Simulation summary

Within LDA, a (0 0 1)-oriented Ga2Ge2O7 surface (space group C2/c) (9.3 Å film) is found to have an electron affinity of 4.98 eV.

Within PBEsol, Hf2Ta3C5 (space group Immm) is found to have a density of states within about 0.4 eV of the Fermi level of 0.272 states/eV per atom.

Within HSE06, Cd substituting for Ga in In2GaSb3 (space group I-4m2) (1 in 5) (remark: doubtful) is found to have a net spin moment of the cell of 3 μB.

Within HSEsol, a neutral vacancy on the tellurium sublattice (site 1 of 6) in a sheet of InSb3Te6 (20-atom cell) is found to have a calculated gap between filled and empty levels of 0.108 eV.

Within PBEsol, In2Ga3AlAs6 (space group Cm) is found to have a formation energy of -0.28 eV/atom.

Within r²SCAN, a (11-20)-oriented TiP-type HfAs surface (7.5 Å film) (remark: doubtful: it includes the strain energy of another functional's geometry) is found to have a surface energy of 1.52 J/m2.

A neutral Si vacancy (site 6 of 12) in GeSi3 (space group P3m1) (48-atom cell, Si-rich) was studied in MACE-MPA-0 (machine-learned potential), where its formation energy equals 2.69 eV.

Within TPSS, hafnium substituting for niobium in hexagonal NbB2 (under +1.2% of biaxial strain in the (0001) plane, 1 in 8) (remark: doubtful: it includes the strain energy of another functional's geometry) is found to have a substitution energy of -1.11 eV.

A neutral O vacancy in rutile GeO2 (space group P42/mnm) (24-atom cell) was studied in PBEsol, where its mean outward shift of the defect site's first shell of neighbours equals -0.052 Å and its largest shift of a host atom equals 0.107 Å.

Within PBEsol, a (11-20)-oriented RbTiPBr2 surface (space group P-6m2) (4.2 Å film) is found to have an electron affinity of 2.91 eV.

A neutral S vacancy (site 1 of 4) in WMo3S8 (space group Pmm2) (24-atom cell, from the pure elements) was studied in MACE-MPA-0+D3(BJ) (machine-learned potential), where its formation energy equals 3.18 eV.

Within PW91, Ti2SiGe (space group Pmmm) (under -1.2% of biaxial strain in the (100) plane (on the ordered crystal's own axes)) is found to have a density of states within about 0.4 eV of the Fermi level of 0.653 states/eV per atom.

Within vdW-DF-cx, MgNiH2 (space group P4/mmm) (under +1% of biaxial strain in the (001) plane (on the ordered crystal's own axes)) is found to have a density of states within about 0.4 eV of the Fermi level of 0.169 states/eV per atom.

NaSc3HgSb3As (space group R3m) was studied in vdW-DF-C09, where its hole mass (harmonic mean over directions) equals 0.597 m_e.

Within WC, ordered Hf0.25Zr0.75Si0.75Ge0.25 (space group Pm) is found to have a formation energy of -0.94 eV/atom.

L10 NiPt was studied in PBEsol, where its lattice constant a equals 2.682 Å, its lattice constant c equals 3.573 Å, its density equals 16.40 g/cm³, its mean distance to the nearest neighbour equals 2.605 Å and its mean distance from Pt to its 12 nearest neighbours equals 2.631 Å.

Within PBEsol, neutral scandium on the yttrium site in YSc2InN4 (space group P2/m) (32-atom cell, from the pure elements) is found to have a formation energy of -0.36 eV.

The (010) surface of TlVO3 (space group Pbcm) (11.0 Å film) was studied in PBEsol, where its surface energy equals 0.22 J/m2.

Within r²SCAN, a (1 0 0)-oriented theta-Al2O3 surface (space group C2/m) (11.6 Å film) is found to have a calculated smallest direct gap of 5.145 eV. In the lab, bulk Al2O3 (α, R-3c) shows a band gap of 8.8 eV (direct).

Within PBE, Co2NiSn2S2 (space group C2/m) (remark: doubtful: it includes the strain energy of another functional's geometry) is found to have an energy of mixing from Ni3Sn2S2 and Co3Sn2S2 in the R-3m structure of 18.90 meV/atom.

A (111)-oriented slab of Fe (about 8 Å thick) was studied in PW91, where its density of states within about 0.2 eV of the Fermi level equals 1.175 states/eV per atom, its spin polarisation near the Fermi level equals 13.03 % and its largest spin moment on one atom equals 2.741 μB.

ordered TiS1.5Se0.5 (space group Cm) was studied in LDA, where its formation energy equals -1.31 eV/atom.

Within LDA, nickel substituting for cobalt in A15 V3Co (1 in 8) (remark: doubtful: it includes the strain energy of another functional's geometry) is found to have a substitution energy of 0.23 eV.

Within PBE+D3(BJ), a (10-10)-oriented Li5Al4 surface (space group P-3m1) (11.5 Å film) is found to have a density of states within about 0.2 eV of the Fermi level of 0.293 states/eV per atom.